Simulation summary

Crystal	Case	Theory	Remark	net W GPC at 200 °C [atoms/nm²]
thermal ALD W on W(110), pulse sequence W(CO)$_6$ → O$_2$ → H$_2$	doses: 10 Pa for 2 s then 100 Pa for 10 s then 100 Pa for 10 s, with 5 s purges	a mean-field microkinetic model on r²SCAN+rVV10//rev-vdW-DF2 (worse than guessing on published processes)	this model missed its lab check; the model has no sink for the precursor's carbon, so any that stays limits growth; saturation is unsure, as dense layers rebuild the surface; self-limited growth, with solid W17O47 favoured	1.1